We ran GGA-PBEsol on Mn2Sn3Pb (Fmm2) and found that its Pb–neighbour distance averaged over the 15 closest atoms is 3.226 angstrom.